First-principles data

m-hafnium(IV) oxide, Rh_i, total magnetic moment 1 μB for q = +2 and 0 μB for q = +1 by DFT (r2SCAN) (remark: the host also self-traps holes; such energies were too low in their lab check) -> vertical emission energy for radiative capture of a hole by the defect in charge state +1 0.68 eV, vertical photoionisation energy for hole release from charge state +2 2.46 eV